Pt2Pb3 (No. 164) | r²SCAN+SOC | volume per atom: 24.3 Å^3/atom
Y3MnAl3SiGe (No. 174), spins alternating (10-11) planes | HISS (remark: doubtful: it includes the strain energy of another functional's geometry) | energy difference ΔE with respect to the ferromagnetically initialised state: -283.2 meV per Mn atom